First-principles data

Formula & Functional & Charge on Hf in the first product from Hirshfeld population analysis [e] & r_C–H (new bond in product 2) [Å] & Second-product Mayer bond order for the newly created C–H bond & Hirshfeld charge of the carbon atom in the second product [e] \\
\hline
abstraction reaction Hf(CH$_{3}$O)$_{4}$ + CH$_{3}$ → Hf(CH$_{3}$O)$_{3}$(HCHO) + CH$_{4}$ in the gas phase & ωB97X-D3(BJ) & 0.89 & 1.10 & 1.00 & -0.17 \\